First-principles data

crystal & space group & case & method & remark & result \\
\hline
SiH3N(CH3)2 adsorbed on Si-terminated IrSi(011) (axes b < a < c) precovered with 3.8 N(CH3)2 per nm² & - & lateral cell area: 1.57 nm² & rev-vdW-DF2 & the layer rearranges into a higher form than its reference, and a lower one may exist; it may split as it lands & net QTAIM charge on the adsorbate -0.05 e; change in work function due to adsorption -0.33 eV; highest adsorbate normal-mode frequency (harmonic approximation) 3077 cm⁻¹ \\
the reaction Cu(acac)2* + H* → Cu(acac)* + Hacac* on Al-terminated θ-CuAl2(001) precovered with 16.4 H per nm² & - & 1.83 nm² cell, Hacac: acetylacetone (enol), acac: acetylacetonate & harmonic transition-state theory on rev-vdW-DF2 & this method missed its lab check on clean surfaces' barriers; the surface itself rearranges; the layer rearranges into a higher form than its reference, and a lower one may exist; may include a further rebuilding of the surface; only an estimate, as no saddle converged; may be too fast, as any rise to the separated fragments isn't counted; further bonds break past the saddle & log10(k$_f$/s⁻¹) at 200 °C, per site at unit coverages -6.5; log10(k$_f$/s⁻¹) at 300 °C, per site at unit coverages -3.0; log10(k$_f$/s⁻¹) at 400 °C, per site at unit coverages -0.5 \\
interstitial Si near the interface of SiO2 on Si(001) (model 3) & - & interface 1, 5.4 Å deep in Si, 4 bonded Si neighbours when charged +2, 4 when charged -1 & TASK & one site in one model; shallow levels aren't counted; the defect moves or rebonds away from this site; its depth differs with its charge & stable charge state at the Si VBM 2 e; most stable charge state for a Fermi level at the Si conduction-band edge 0.00 e \\
amorphous HfO2 with 6.7 F per nm² & - & surface O atom (bonded to Hf, and to Mo of the adsorbate; 2.5 Å below the adsorbate-free surface's top heavy atom) beside intact adsorbed MoF6, coverage 0.84 per nm² & r2SCAN ΔSCF on r2SCAN+rVV10 geometries & its lab check passed, but had no case like this; one small patch, and a learned potential made the glass; the surface is metastable, as it has a lower form; a bond of the surface opens; less sure, as electrons probably drifted into a level that the hole pulls down & binding energy E$_b$ of the oxygen 1s level with respect to the vacuum level of the surface without adsorbates (calibrated to one measured line) 537.03 eV; ΔBE(O 1s) vs. the substrate peak 1.40 eV; final-state contribution to the O 1s core-level shift relative to the substrate peak -0.08 eV \\
ZnGaInO$_4$ & P2/m & pair made of F at the O position and W at the In position, ordered cation sublattice, In site [6 O, avg. 2.19 Å] and O site [1 Ga + 3 In, avg. 2.15 Å], net moment 1 μB (charge +3) and 2 μB (charge +2) & r²SCAN & the pair isn't bound at some charges; such values missed their lab check & Franck–Condon shift d$_{FC}$ in charge state +3, from the geometry of charge state +2 0.93 eV; Huang–Rhys S of the final charge state +3 after a vertical transition at the geometry of charge state +2 34; effective harmonic phonon energy of the q = +3 potential energy curve in the +3/+2 configuration coordinate diagram 22 meV; effective harmonic phonon energy of the q = +2 potential energy curve in the +3/+2 configuration coordinate diagram 21 meV; PL FWHM (0 K, hole capture, initial charge +2) 0.40 eV \\
AlInP$_2$ & P$\bar{4}$m2 & Ru at the Al position & G₀W₀@r2SCAN + r2SCAN relaxation energies & less sure for a partly filled d or f shell; not converged with the cell's size; not checked against measurements & (0/1+) CTL above the VBM 0.96 eV \\
monoclinic (P21/c) HfO2 with Sr on 3.12% of the cation sites and Nb on 6.25% of the cation sites & - & stress-free, one quasi-random Hf29Nb2SrO64 cell & r2SCAN+rVV10 & not checked against measurements & mean optical dielectric constant 4.68 \\
Al on W's site beside a vacancy of S in free-standing monolayer 2H-WS2 & - & - & HSE06 & such values missed their lab check & (0/1+) CTL above the VBM 0.16 eV; (0/1+) CTL below the CBM 2.20 eV; charge-state transition energy E(+1/0) on the absolute vacuum scale -5.95 eV; (1-/0) CTL above the VBM 1.18 eV; (1-/0) CTL below the CBM 1.18 eV; charge-state transition energy E(0/-1) on the absolute vacuum scale -4.93 eV \\
c-In$_2$O$_3$ & - & interstitial Na atom, N$_{defect}$ = 1e20 cm^-3, charge state +1, free-carrier scattering omitted & HSE06 (partly with r2SCAN force constants) + T-matrix and Boltzmann transport & the same calculation in r2SCAN missed its lab check on dopants that give free carriers; the defect's scattering is probably a little low & mode-averaged phonon-defect scattering rate at ν = 0.5 THz 0.014 ns⁻¹; mode-averaged phonon-defect scattering rate at ν = 1 THz 0.26 ns⁻¹; mode-averaged phonon-defect scattering rate at ν = 1.5 THz 1.7 ns⁻¹; mode-averaged phonon-defect scattering rate at ν = 2 THz 6.8 ns⁻¹; mode-averaged phonon-defect scattering rate at ν = 3 THz 62 ns⁻¹; mode-averaged phonon-defect scattering rate at ν = 4 THz 71 ns⁻¹ \\
a Si dangling bond (backed by two Si and one O) with added CH3 near the interface of HfO2 on Si(001) & - & 0.5 Å into the Si from interface 1, the upper (001) face of Si against HfO2 & r²SCAN & one site in one model; the site was built around H, so may be tight; a lower structure may be missing; not checked against measurements & passivation reaction energy (negative if exothermic) exchanging atoms with graphite and H2 molecules (Fermi level at mid-gap of Si) -1.72 eV; passivation energy with CH$_4$, releasing 1/2 H$_2$ (negative if exothermic, Fermi level at Si midgap) -0.48 eV \\
reaction CoCp(CO)2* → CoCp(CO)* + CO* on Co/Si-terminated CoSi(100) precovered with 15.4 H per nm² & - & lateral cell area: 1.56 nm² & harmonic transition-state theory on RPBE//rev-vdW-DF2 & the barrier may be too high, as the path starts above the reactants' lowest state; may be too fast, as any rise to the separated fragments isn't counted & common logarithm of the reaction probability per surface collision from the gas phase at 300 °C, layer blocking not included -17.1 \\
zircon (ZrSiO$_4$) & - & P at the Si position, charge -2, spin 1/2, about C1 symmetry, nucleus: O with 1 Si at 1.67 Å and 2 Zr at 2.12 to 2.14 Å, 2.72 Å from the atom with the most spin & r2SCAN on HSE06 geometries & this charge is never the stable one & C$_Q$(¹⁷O) -2.23 MHz; N↑ − N↓ in the atom's Voronoi cell 0.011 electrons \\
substitutional H on an O site in amorphous indium tungsten oxide (In/W = 14/1) & - & averaged over sites & DD-PBE0 & a learned potential made the glass; not checked against measurements; only 4 of 12 sites gave a value & H incorporation energy per atom in the vacancy, referenced to H$_2$ gas, charge 0 when empty and +1 when filled, Fermi level at the CBM (negative is favorable) -0.48 eV \\
w-AlN & - & pair made of Ca at the Al position and Hf at the Al position, charge -1, spin 1/2, about C1 symmetry, nucleus: Hf with 5 N at 2.01 to 2.89 Å, part of the defect and with the most spin & r2SCAN on HSE06 geometries & - & N↑ − N↓ in the atom's Voronoi cell 0.300 electrons \\
β-Ga2O3 & C2/m & Ca on Ga's site next to Ge on Ga's site, charge +1, spin 1/2, on the Ga site with 4 O at a mean 1.84 Å and the Ga site with 6 O at a mean 2.00 Å, about C1 symmetry, nucleus: O with 3 Ga at 1.85 to 1.96 Å, 2.74 Å from the atom with the most spin & HSE06 & - & oxygen-17 hyperfine interaction tensor eigenvalue closest to zero -1.17 MHz; ¹⁷O A-tensor eigenvalue of intermediate magnitude -1.49 MHz; ¹⁷O A-tensor eigenvalue of largest magnitude -24.9 MHz; core correction A$_{1c}$ to the ¹⁷O Fermi-contact hyperfine coupling 6.30 MHz \\
MgZnO2 & Pmc21 & Ta on Mg's site, an ordered alloy & r2SCAN with HSE06 band edges & a further charge may be stable & highest stable charge state 3 e; lower end of the stable charge-state range 2 e \\
CH2NC adsorbed on Si/Ti-terminated C54-TiSi2(131) (axes a < b < c) & - & - & optB88-vdW//rev-vdW-DF2 & the same calculation in rev-vdW-DF2 missed its lab check & formation energy (gas-phase references: CH$_4$, NH$_3$, H$_2$) 2.57 eV \\
gaseous SiCl3I & - & name: trichloroiodosilane & binary-encounter-Bethe (BEB) theory on Hartree-Fock orbitals with an ωB97M-V threshold & this method missed its lab check & peak total electron-impact ionisation cross-section 16.3 Å² \\
polar ZrO$_2$ (Pca2_1, No. 29) with 12.5% Al occupancy of the cation positions, the dopants grouped on adjoining sites and 3.12% of the O positions left empty to compensate & - & σ = 0, Zr$_{28}$Al$_4$O$_{62}$ supercell & r2SCAN+rVV10 & - & average Z*$_{Born}$(Al) 3.28 e; average Z*$_{Born}$(Zr) 5.28 e; average Z*$_{Born}$(O) -2.59 e \\
bcc Mo Σ13(431)[$\bar{1}$11] symmetric tilt GB with Sn solute & - & substitutional solute on the Mo site, 0.99 atoms nm⁻² & LAK + Landauer transport & the same calculation in r2SCAN missed its lab check on pure metals' clean boundaries; may not be converged & RA_doped − RA_clean 0.016 fΩ m²; specific resistance (resistance × area) 0.878 fΩ m²; mean electron reflectance 50.0 %; Landauer conductance per unit cross-sectional area 0.5698 ×10¹⁵ S/m² \\
α-cristobalite SiO2(101) with 4.9 single silanols per nm² & - & band of the O-H stretch of hydrogen-bonded OH bonded to Si (one mode per cell) at the reacting site after the step O-SiMe3* + AlMe2(OiPr) → O-AlMe(OiPr)* + SiMe4 (earlier: SiMe3(NMe2) binds at O-H and loses NMe2 as HNMe2), 1.6 nm² cell & r2SCAN+rVV10 & not checked against measurements; the product may have lower forms & infrared band strength per cell for out-of-plane polarisation 430 km/mol \\
amorphous In-Zn oxide (In:Zn = 5:1) & - & In atom (bonded to 6 O; 3.76 Å from the defect) at interstitial H (charge +1; as a hydroxyl; nearest metals Zn at 2.4 Å, In at 2.7 Å, In at 2.8 Å, In at 3.0 Å and In at 3.5 Å) & r²SCAN & not checked against measurements; a learned potential made the glass; without the cell's charged background, about 0.2 eV higher per unit of positive charge; with the core hole its sign may differ & In 1s binding energy shift in the initial-state approximation, relative to the In mean in the pristine film -0.44 eV; defect-induced initial-state shift in the In 1s binding energy of the same atom -0.04 eV \\
initial complex of Ti(CH$_3$)Cl$_3$ with AlH(CH$_3$)$_2$ on the gas-phase ligand-exchange pathway to TiHCl$_3$ + Al(CH$_3$)$_3$ & - & in the singlet electronic state & PW6B95-D3(BJ)//ωB97X-D3(BJ) & not checked against measurements & enthalpy minus the summed enthalpies of the isolated reactants, all at 298 K -92.3 kJ mol⁻¹ \\
gaseous W(CO)5(NMe3) & - & name: pentacarbonyl(trimethylamine)tungsten & ωB97X-D3(BJ) & - & Hirshfeld atomic charge of W 0.03 e; minimum Hirshfeld fragment charge of one carbonyl ligand -0.12 e; most positive carbonyl ligand charge (Hirshfeld) -0.04 e; Hirshfeld charge of the N(CH3)3 ligand 0.25 e \\
AlOs & Pm$\bar{3}$m & phosphorus trapped by the osmium vacancy & r²SCAN & not checked against measurements & common logarithm of the vacancy content per matrix atom that puts half of the P in P–vacancy complexes at 100 °C -67.3; common logarithm of the vacancy content per matrix atom that puts half of the P in P–vacancy complexes at 400 °C -38.0; common logarithm of the vacancy content per matrix atom that puts half of the P in P–vacancy complexes at 800 °C -24.4 \\
amorphous InGaO_x (In/Ga = 3/1) & - & hydroxyl's O at interstitial H (charge +1) & HSE06 on r2SCAN geometries & such values missed their lab check; a learned potential made the glass; some sites aren't minima in HSE06; some sites include a lasting rearrangement of the glass & mean absolute nuclear quadrupole coupling constant C_Q of oxygen-17 across 33 sites 5.31 MHz; minimum magnitude of the ¹⁷O quadrupolar coupling constant C_Q over 33 sites 3.56 MHz; max abs(C_Q) of ¹⁷O over 33 sites 6.86 MHz; 1σ variation over 33 sites in the unsigned ¹⁷O NMR quadrupolar coupling C_Q 0.92 MHz; mean absolute nuclear quadrupole coupling constant C_Q of oxygen-17 across the 9 sites bonded to 2 indium and 1 gallium neighbours 5.17 MHz; site-averaged ¹⁷O quadrupolar coupling magnitude abs(C_Q) over 17 sites bonded to 3 In 5.10 MHz \\
bare Cu(100) & - & ordered monolayer of the phosphonic acid C2H7O3P (R-PO(OH)2 → RPO3H* + ½ H2, R = ethyl) & optB88-vdW on rev-vdW-DF2 geometries & not checked against measurements; a small difference, which magnifies errors & differential reaction energy per molecule from 3.94 to 4.51 molecules/nm² (negative = favorable) -2.6 eV \\
clean In$_{0.5}$Ga$_{0.5}$As(110) surface & - & reaction AsH3(g) → AsH2* + H* (dissociative adsorption; AsH2 goes to the Ga atom and H to the As atom) at two bonded surface atoms (bare Ga and bare As), lateral cell area of 1.46 nm² & rev-vdW-DF2//r2SCAN+rVV10 & r2SCAN+rVV10 missed its lab check on barriers; one random arrangement of the alloy & E$_a$ from the adsorbed state 1.04 eV; E$_{TS}$ − E(separated reactants) 0.57 eV; backward reaction barrier 0.72 eV \\
interstitial H near the interface of orthorhombic Hf0.5Zr0.5O2(100) on amorphous SiO2 & - & 6.2 Å into the orthorhombic Hf0.5Zr0.5O2 from interface 2, bonded to 1 O at charge +1, bonded to 1 Hf + 1 Zr at charge -1, Fermi level at the VBM of orthorhombic Hf0.5Zr0.5O2, against H2 molecules & HSE06 & one site in one model; its depth differs with its charge; not checked against measurements & formation energy of the defect with charge q = +1 -2.78 eV \\
α-Al$_2$O$_3$(0001) (hydroxylated, bridging OH: 15.3 nm⁻²) & - & band of the scissor of CH2 bonded to C and Ru (one mode per cell) at the reacting site after the step Ru(dmbd)(CO)3 → Ru(dmbd)(CO)2* + CO (dmbd = 2,3-dimethylbutadiene), A$_{cell}$ = 1.4 nm² & rev-vdW-DF2 & such values missed their lab check in r2SCAN+rVV10; the product may have lower forms & harmonic frequency 1452 cm⁻¹ \\
Ga–O bond cleavage in the Ga silicate cluster model [Ga(OH)$_3$-OSi(OH)$_3$]⁻ by HF$_2$⁻ in aqueous solution & - & microsolvated by 3 extra waters, 1 mol/L etchant, metal binds the entering ligand first & ωB97M-V/SMD//B3LYP-D4 & this method missed its lab check; continuum solvation is poor at so high a charge; the metal has fewer neighbors than in many solids, so may react far more easily than its film; the metal may hold too few waters; ωB97M-V's barriers on metals are below measured ones; forms with a further bridge, which can be much lower, were left out & overall free-energy barrier ΔG‡ (25 °C, largest climb from the reactants or any earlier minimum) 36.1 kJ mol⁻¹; common logarithm of the transition-state theory (TST) rate per bond per second in 1 molar etchant at 25 °C 6.5 \\
gas-phase oxidative addition of HCl to the rhodium complex Rh(hfac)(CO), yielding RhH(hfac)Cl(CO) & - & hfac: hexafluoroacetylacetonate & PW6B95-D3(BJ)//ωB97X-D3(BJ) & the same calculation in ωB97M-V missed its lab check on transition metals' reaction enthalpies & 298 K reaction enthalpy -102.1 kJ mol⁻¹ \\